Task: estimate the GGA-PBEsol result for ordered Hf0.25Zr0.75O2 (space group C222, No. 21).
Answer: lowest optical-branch frequency at the BZ center (negative for an imaginary mode) 114.3 cm^-1, average high-frequency dielectric constant 4.404 and polarization-averaged long-wavelength refractive index 2.099

Q: What does MACE-MPA-0 (machine-learned potential) give for ordered AgPS1.5Te1.5 (space group Cm, No. 8)?
A: The lowest optical-branch frequency at the BZ center (negative for an imaginary mode) is 16.97 cm^-1.

Q: What does EAM (force field) give for magnesium plumbide (Mg2Pb) (space group Fm-3m, No. 225) (+2% uniaxial deformation along [110], cell otherwise fixed)?
A: The lowest optical-branch frequency at the BZ center (negative for an imaginary mode) is 147.8 cm^-1.

Task: estimate the PET-MAD-S 1.6 (machine-learned potential) result for Ag5CuGe2 (space group Pm, No. 6).
Answer: lowest optical-branch frequency at the BZ center (negative for an imaginary mode) 44.49 cm^-1

Task: estimate the CHGNet 0.3.0+D3(BJ) (machine-learned potential) result for tetragonal rutile tin dioxide.
Answer: lowest optical-branch frequency at the BZ center (negative for an imaginary mode) 83.00 cm^-1

Task: estimate the Stillinger-Weber (force field) result for wurtzite zinc selenide (biaxially strained by +2.4% in the (10-10) plane).
Answer: lowest optical-branch frequency at the BZ center (negative for an imaginary mode) 82.50 cm^-1

Task: estimate the PET-OMAD-S (machine-learned potential) result for ordered Zn0.5Hg0.5Te (space group R3m, No. 160) (biaxially strained by +2% in the (0001) plane).
Answer: lowest optical-branch frequency at the BZ center (negative for an imaginary mode) 26.25 cm^-1

Q: What does PET-OMat-S (machine-learned potential) give for VPtSi (space group F-43m, No. 216) (lattice fixed to that of VCoSi)?
A: The lowest optical-branch frequency at the BZ center (negative for an imaginary mode) is 352.5 cm^-1.

Task: estimate the GGA-PBEsol result for LiPdGa2 (space group Fm-3m, No. 225).
Answer: lowest optical-branch frequency at the BZ center (negative for an imaginary mode) 145.9 cm^-1

Task: estimate the SevenNet-l3i5 (machine-learned potential) result for dihafnium nitride (Hf2N) (space group P42/mnm, No. 136) (biaxially strained by +1.2% in the (001) plane).
Answer: lowest optical-branch frequency at the BZ center (negative for an imaginary mode) 33.37 cm^-1

Task: estimate the DFT-LDA result for ordered GaSe0.5S0.5 (space group R3m, No. 160).
Answer: lowest optical-branch frequency at the BZ center (negative for an imaginary mode) 65.21 cm^-1

Q: What does MACE-MPA-0 (machine-learned potential) give for Ti4IrNi3 (space group P4/mmm)?
A: The lowest optical-branch frequency at the BZ center (negative for an imaginary mode) is -78.43 cm^-1.

Q: What does DFT-LDA give for Ca5ZnO6 (space group P-3m1, No. 164)?
A: The lowest optical-branch frequency at the BZ center (negative for an imaginary mode) is 71.20 cm^-1, the average high-frequency dielectric constant is 4.093, the polarization-averaged long-wavelength refractive index is 2.023 and the double refraction (n_e − n_o) is -0.025.

Q: What does PBE+D3 give for ZnSnO2 (space group P4mm, No. 99)?
A: The lowest optical-branch frequency at the BZ center (negative for an imaginary mode) is 154.5 cm^-1.

Task: estimate the MACE-MPA-0+D3(BJ) (machine-learned potential) result for low cristobalite (silica).
Answer: lowest optical-branch frequency at the BZ center (negative for an imaginary mode) 61.38 cm^-1

Task: estimate the PET-MAD-S 1.6 (machine-learned potential) result for ordered Ga0.5Al0.5As0.5Sb0.5 (space group P3m1, No. 156).
Answer: lowest optical-branch frequency at the BZ center (negative for an imaginary mode) 56.96 cm^-1